DFT results

With DFT (r2SCAN), we obtain for a silicon vacancy in NiSi [Pnma] (remark: this method missed its lab check on diffusion in compounds) a migration barrier along the a axis of 1.53 eV, a total activation enthalpy of diffusion along [100], ΔH<sub>f</sub> + ΔH<sub>m</sub>, at stoichiometry and 300 °C of 2.92 eV, a migration energy E<sub>m</sub> (∥ b) of 0.98 eV, a b-axis diffusion activation energy, E<sub>f</sub> + E<sub>m</sub>, stoichiometric crystal at 300 °C of 2.37 eV, a migration energy along the c axis of 1.53 eV and an activation enthalpy for diffusion parallel to c, ΔH<sub>f</sub> + ΔH<sub>m</sub>, at stoichiometry and 300 °C of 2.92 eV. With r²SCAN+rVV10, we obtain for tetragonal (P42/nmc) ZrO<sub>2</sub> doped with 12.5 at.% Ce (cation basis) (in-plane lattice fixed to the polar phase's (001) plane at 0% biaxial strain, most stable orientation of this phase, one Zr<sub>28</sub>Ce<sub>4</sub>O<sub>64</sub> special quasirandom structure) a Q<sub>Bader</sub>(Ce), mean of 2.41 e, a Q<sub>Bader</sub>(Zr), mean of 2.69 e and a Q<sub>Bader</sub>(O), mean of -1.33 e. Calculations on an inhibitor layer of aniline (bound by aniline + OH* → C6H6N* + H2O) on non-crystalline Al<sub>2</sub>O<sub>3</sub> with 7.2 surface OH groups per square nanometer (grafting density 0.9 molecules/nm², 1.11 nm² simulation cell) with r²SCAN+rVV10 (remark: one patch of a glass that a learned potential made; the slab has a lower form) yield a highest occupied level of the slab relative to vacuum of -4.78 eV and a LUMO energy of the slab relative to the vacuum level of -2.39 eV. Calculations on the gas-phase dissociative ionization e⁻ + ZnMe2(NMe3) → ZnMe(NMe3)⁺ + CH3 + 2 e⁻ with PBE0-D3(BJ)//ωB97X-D3(BJ) (remark: not checked against measurements) yield a thermochemical threshold E<sub>th</sub>(0 K) of 7.76 eV. Calculations on Hf(NMe2)4 adsorbed on bare β-Si3N4(0001) (adsorbed as the whole molecule, 0.67 per square nanometre) with r²SCAN+rVV10 (remark: partly dissociated, with a bond stretched by over 18%; the surface is metastable, as it has a lower form) yield a distortion energy of the surface on adsorption of 2.98 eV, an adsorbate contribution to the deformation energy of 5.48 eV, an interaction energy of adsorbate and substrate frozen in their adsorbed geometries of -17.08 eV and a nonlocal vdW term of the adsorption energy of -1.18 eV. With LAK on r²SCAN geometries, we obtain for an O atom (bonded to 1 In and 2 Ga; 3.45 Å from the defect) at an O vacancy holding one H (charge +1; as H on metal; the missing O was bonded to 2 In and 2 Ga; nearest metals Ga at 1.8 Å, Ga at 2.2 Å, In at 2.3 Å, In at 2.7 Å and Ga at 3.5 Å) in a-InGaO (In:Ga = 1:2) (remark: such values missed their lab check; a learned potential made the glass; includes a lasting rearrangement of the glass) a ¹⁷O NMR quadrupolar coupling parameter C_Q of 5.29 MHz. With HSE06 (relaxed in HSE06), we obtain for O-site N in amorphous Ga-Zn mixed oxide ([Ga]:[Zn] = 2:1) (at an O site with original bond lengths of 1.83 and 1.94 Å (Ga–O) and 2.09 Å (Zn–O)) (remark: a learned potential made the glass; not checked against measurements, and a related check on crystals missed; one site in one model; includes a lasting rearrangement of the glass) an effective correlation energy U_eff of 0.33 eV. With LAK on r²SCAN geometries, we obtain for an In atom (bonded to 6 O; 3.48 Å from the defect) at interstitial H (charge -1; as a hydroxyl; nearest metals Zn at 2.6 Å, In at 2.6 Å, Zn at 3.0 Å, In at 3.0 Å and In at 3.2 Å) in non-crystalline In–Ga–Zn oxide with [In]:[Ga]:[Zn] = 5:1:3 (remark: such values missed their lab check, which had only other elements; a learned potential made the glass; it may ionize in a larger cell; metals trap two of the electrons, and in HSE06 such forms are almost never as stable as charge +1; includes a lasting rearrangement of the glass) a ¹¹⁵In C_Q of -159 MHz. Calculations on the reaction O-H* + MoO2Cl2 → O-MoO2Cl* + HCl at a full inhibitor layer of 1,3-dimethylimidazol-2-ylidene (bound by IMe + H* → C5H9N2*; 0.7 per nm²) on non-crystalline SiO<sub>2</sub> with 4.1 surface OH groups per square nanometer (1.45 nm² supercell, gas pressure 10 Pa) with transition-state theory on rev-vdW-DF2//r²SCAN+rVV10 (remark: not checked against measurements; includes a rearrangement of the surface; one patch of a glass that a learned potential made; the slab has a lower form; with estimated vibrations) yield a log10(net TOF / s⁻¹) at 250 °C, without competing reactions of 0.2, a log10(net TOF / s⁻¹) at 400 °C, without competing reactions of 0.1 and a log10(net TOF / s⁻¹) at 550 °C, without competing reactions of 0.0. With DFT (r2SCAN), we obtain for Ta [Im-3m] (relaxed [100] tensile loading at a fixed hydrostatic pressure of 8 GPa, with the pressurized crystal as the stress and strain reference) a smallest Christoffel matrix eigenvalue ρv² over all directions at 15% tensile strain of 14.0 GPa. Calculations on gaseous AlCl2(NEtMe) with PBE0-D3(BJ) yield a central-atom-to-ligand Al-Cl distance of 2.085 Å, a central-atom-to-ligand Al-N distance of 1.752 Å, an IAO partial charge of the central Al atom of 1.08 e and a Q<sub>Bader</sub> of the central Al of 2.40 e. Calculations on the (411) twin boundary in rutile SnO2 with hybrid DFT (HSE06) (remark: not checked against measurements; a lower structure may exist) yield a γ<sub>GB</sub> of 1.791 J m⁻². With ωB97M-V//PBE0-D3(BJ), we obtain for the gas-phase reaction GaCl2(NHEt) → GaCl2 + NHEt (remark: not checked against measurements) a bond-breaking enthalpy at 298 K of 331.6 kJ mol⁻¹, a G(products) − G(reactants) at 298 K and 1 bar of 280 kJ mol⁻¹, a G(products) − G(reactants) at 500 K and 1 bar of 243 kJ mol⁻¹ and a G(products) − G(reactants) at 700 K and 1 bar of 206 kJ mol⁻¹. Calculations on an ordered monolayer of the phosphonic acid C10H6F17O3P (R-PO(OH)2 → RPO3H* + H*, R = 1H,1H,2H,2H-perfluorodecyl, H* on a surface anion) on clean (-111) surface of monoclinic ZrO<sub>2</sub> (Γ = 3.38 molecules nm⁻², 3/cell) with r²SCAN+rVV10 on rev-vdW-DF2 geometries (remark: this kind of calculation missed its lab check; such changes were mostly too negative; protons moved, so the layer isn't quite the equation's product) yield a ΔWF upon coating (vacuum-level offset, band bending not included) of 0.54 eV. With DFT (r2SCAN), we obtain for a Zn atom (bonded to 4 O; 3.48 Å from the defect) at an O vacancy (charge 0; the missing O was bonded to 2 In and 2 Zn; nearest metals In at 2.0 Å, Zn at 2.0 Å, Zn at 2.1 Å, In at 2.4 Å and Zn at 3.4 Å) in amorphous In-Zn oxide (In:Zn = 1:2) (remark: such values missed their lab check; a learned potential made the glass; it may ionize in a larger cell) a C_Q (e²qQ/h) of ⁶⁷Zn of 22.2 MHz and a quadrupole asymmetry parameter η of 0.58. With LAK, we obtain for TlLi<sub>2</sub> [Cmcm] (DFT-r2SCAN optimised structure, a<sub>0</sub> < c<sub>0</sub> < b<sub>0</sub>) a resistivity–mean free path product for transport along a, constant-λ approximation of 14.8 ×10⁻¹⁶ Ω m², a (ρ₀λ)_b, constant mean free path of 19.1 ×10⁻¹⁶ Ω m², a product of bulk resistivity and electron mean free path for current along c, with constant mean free path of 11.3 ×10⁻¹⁶ Ω m² and a resistivity × mean free path (constant MFP, based on direction-averaged conductivity) of 14.4 ×10⁻¹⁶ Ω m². With PBE0-D3(BJ)//ωB97X-D3(BJ), we obtain for the gas-phase dissociative ionization e⁻ + MnCp(OH) → Mn(OH) + Cp⁺ + 2 e⁻ (remark: not checked against measurements) a thermochemical threshold E<sub>th</sub>(0 K) of 11.43 eV. With DD-r²SCAN, we obtain for a pair made of an interstitial hydrogen atom and an interstitial hydrogen atom in 3C-SiC [F-43m] (global-minimum configuration found for each charge state) (remark: the pair may not be bound; not checked against measurements) a transition level (0/2+) above E<sub>v</sub> of 0.95 eV, a pressure coefficient of the (+2/0) charge transition level with respect to the valence band edge of 11 meV/GPa and a d[E<sub>C</sub> − ε(+2/0)]/dP of -13 meV/GPa. Calculations on the reaction MoO2Cl2 → MoO2Cl* + Cl* at a full inhibitor layer of methanethiol (bound by MeSH → CH3S* + ½ H2; 7.8 per nm²), less one molecule per cell, on Mo (110), bare (1.54 nm² supercell, gas pressure 10 Pa) with transition-state theory on optB88-vdW//r²SCAN+rVV10 (remark: not checked against measurements; a product has no bond to the surface, and might desorb; its electronic state is in doubt; the product can fall back, so it assumes a further step that takes 1 s; with estimated vibrations) yield a log10(net TOF / s⁻¹) at 250 °C, without competing reactions of -15.9, a log10(net TOF / s⁻¹) at 400 °C, without competing reactions of -12.3 and a log10(net TOF / s⁻¹) at 550 °C, without competing reactions of -11.4. Calculations on a pair made of bismuth at a substitutional site and an interstitial nitrogen atom in diamond cubic Si [Fd-3m] (charge +2, Cs symmetry, local vibrational mode: the 2nd highest of 3) with DFT (r2SCAN) yield a Δω<sub>harm</sub> (¹⁴N → ¹⁵N at the defect N) of -21.3 cm-1. Calculations on hydrogen transfer from Si<sub>3</sub>H<sub>8</sub>* to the Sc/Si-terminated ScSi(010) surface (c < a < b axis convention) to give SiH<sub>3</sub>SiH<sub>2</sub>SiH<sub>2</sub>* and H* with harmonic transition-state theory on RPBE//rev-vdW-DF2 (remark: the program warned about an electronic state; it probably has a faster way to split) yield a log10(k<sub>rev</sub>/s⁻¹) at 300 °C, per site at unit coverages of 7.0. Calculations on ZnF(NH<sub>2</sub>) → Zn(NH<sub>2</sub>) + F (gas phase) with ωB97M-V//ωB97X-D3(BJ) (remark: not checked against measurements) yield a dissociation energy at 0 K of 5.40 eV. With PBE0-D3(BJ)//ωB97X-D3(BJ), we obtain for the gas-phase dissociative electron attachment e⁻ + ReO(NH2) → ReO + NH2⁻ (remark: not checked against measurements; a ground state's spin is unsure; lacks the spin-orbit correction) a thermochemical threshold E<sub>th</sub>(0 K) of 3.71 eV. With PBE0-D3(BJ)//ωB97X-D3(BJ), we obtain for the gas-phase electron-impact dissociative ionization e + GeF<sub>2</sub>Cl<sub>2</sub> → GeF<sub>2</sub>Cl⁺ + Cl + 2e (remark: not checked against measurements) a thermochemical threshold E<sub>th</sub>(0 K) of 13.31 eV. Calculations on the gas-phase ion-pair dissociation e⁻ + PbH<sub>4</sub> → PbH<sub>3</sub>⁺ + H⁻ + e⁻ with ωB97M-V//ωB97X-D3(BJ) (remark: not checked against measurements) yield a thermochemical threshold E<sub>th</sub>(0 K) of 9.51 eV. Calculations on an O atom (bonded to 1 Ga and 3 Zn; 3.43 Å from the defect) at an O vacancy holding one H (charge -1; as H on metal; the missing O was bonded to 3 In and 1 Ga; nearest metals Ga at 1.5 Å, Zn at 1.9 Å, Ga at 2.2 Å, Zn at 3.2 Å and Ga at 3.3 Å) in InGaZnO<sub>4</sub> with an amorphous structure with DFT (r2SCAN) (remark: such values missed their lab check; a learned potential made the glass; metals trap two of the electrons, and in HSE06 such forms are almost never as stable as charge +1) yield a ¹⁷O NMR quadrupolar coupling parameter C_Q of -2.38 MHz and a quadrupole asymmetry parameter η of 0.78. Calculations on the pre-abstraction complex for WCl<sub>6</sub> + SiCl<sub>3</sub> → WCl<sub>5</sub> + SiCl<sub>4</sub> (gas phase) (total electron spin 1/2) with ωB97X-D3(BJ) yield a ΔS with respect to the free reactants at 298 K and 1 bar of -130.0 J/(mol K), a sum of Hirshfeld atomic charges Σq over the fragment from reactant 1 of 0.01 e and a summed atomic spin populations Σρ_spin of the reactant 1 fragment of 0.00. Calculations on the initial intermediate in aqueous-phase Ge–Si bond breaking by HF<sub>2</sub>⁻ in the Ge(SiH<sub>3</sub>)(OH)<sub>2</sub>–SiH<sub>3</sub> cluster model of SiGe (1 further explicit water, etchant at 1 mol/L, associative path; at this point: adduct) with B3LYP-D4/C-PCM yield a length of the Ge–Si bond to the leaving group of 2.392 Å, a new Ge–F bond length of 2.116 Å and an angle between the newly bound group and the leaving group at the reaction center of 83 °. With r²SCAN with spin–orbit coupling + Boltzmann transport with a constant relaxation time, we obtain for Cu<sub>3</sub>Pt [Pm-3m] (cell and coordinates from the r²SCAN meta-GGA) (remark: the same calculation in r2SCAN missed its lab check on Hall coefficients for a constant mean free path; the mean Hall coefficient's sign depends on the scattering that is assumed) a low-field Hall coefficient R<sub>0</sub> at T = 295 K of -0.364 ×10⁻¹⁰ m³/C. Calculations on the aqueous cleavage of the Si-N bond of Si(NH2)3-NHSiH3 (a cluster model of silicon nitride) by H2SO4 (3 further explicit waters, etchant at 1 mol/L, its parts already together, associative path) with PBE0-D3(BJ)/SMD//B3LYP-D4 (remark: this method missed its lab check; probably overstates the barrier, as another protonated group would leave first; ωB97M-V's Si-N barriers are far below those from measured etch rates) yield an effective activation Gibbs energy at 25 °C (maximum rise above the lowest preceding minimum, reactants included) of 59.2 kJ mol⁻¹ and a log10 of the Eyring rate constant per bond (s⁻¹) at 25 °C and 1 M preassociated etchant of 2.4. With ωB97M-V/SMD//B3LYP-D4, we obtain for the second transition state in the aqueous cleavage of the W-O bond of WO2(OH)-OWO2OH (a cluster model of WO3) by acetic acid (3 further explicit waters, etchant at 1 mol/L, a path on which the metal first binds the new group; at this point: H transfer) a W–O(leaving group) Wiberg bond index of 0.35, an intrinsic atomic orbital (IAO) charge on the W center of 2.05 e and a net atomic charge of the leaving O from IAO population analysis of -0.88 e. With optB88-vdW//rev-vdW-DF2, we obtain for the loss of one O atom from adsorbed HCO to the Rh(111) surface, leaving CH* and O*, at an oxygen precoverage of 7.9 atoms per nm² (A = 1.01 nm²) (remark: the same calculation in rev-vdW-DF2 missed its lab check on clean surfaces' barriers; the layer rearranges into a higher form than its reference, and a lower one may exist; the search may have missed a lower arrangement of the layer) an activation barrier relative to the adsorbed reactant of 1.97 eV, a reverse barrier referenced to the products adsorbed separately of 1.26 eV and a TS energy shift, covered minus clean surface, gas-referenced of 1.56 eV.